At the HSE06+BSE level, monoclinic GeH$_2$F$_2$ [C2/m, No. 12] shows a binding energy of the lowest direct exciton of 1.196 eV, an energy of the lowest bright exciton of 3.794 eV and a refractive index at 589 nm with excitons of 1.863. At the LDA level, cubic CsMgF$_3$ [Pm$\bar{3}$m, No. 221] (I4/mcm symmetry prior to optimization) shows a volume of 13.8 Å³ per atom. At the r²SCAN level, Pt3CoGe4 [Pm] shows a volume of 15.5 Å³ per atom. According to PET-OMat-S (machine-learned potential), YSc4Mn5 [P4/mmm] has a lowest optical phonon at the zone centre (negative if imaginary) of 55.70 cm⁻¹. At the PBEsol level, monoclinic ordered Hf$_{0.5}$Zr$_{0.5}$N [C2/m, No. 12] (biaxially strained by -0.5% in the (001) plane) shows a volume of 11.5 Å³ per atom. According to PET-OMat-S+D3(BJ) (machine-learned potential), monoclinic Se [C2/c, No. 15] (biaxially strained by +1% in the (001) plane) has an energy relative to the unstrained cell of 0.540 meV/atom and a mean in-plane stress, positive in tension of 0.301 GPa. At the PBEsol level, Pt4ZnO8 [R-3m] shows a volume of 13.0 Å³ per atom. According to WC, tetragonal PdNi$_2$Si$_2$ [I4/mmm, No. 139] (P = 2 GPa) has a density of states within about 0.2 eV of the Fermi level of 0.603 states/eV per atom. At the MS-PBEl level, orthorhombic WMn$_2$B$_4$ [Immm, No. 71] shows a magnetic moment of 0.52 μB per atom. At the GW (G0W0@r2SCAN) level, rhombohedral PbAl$_2$ZrO$_6$ [R32, No. 155] shows a calculated band gap of 3.98 eV. According to MACE-MPA-0 (machine-learned potential), trigonal Ru$_3$CuAl$_6$ [P3m1, No. 156] has a bulk modulus of 132 GPa. At the r²SCAN level, trigonal AgPdAu$_2$In [P3m1, No. 156] shows a density of states within about 0.4 eV of the Fermi level of 0.308 states/eV per atom.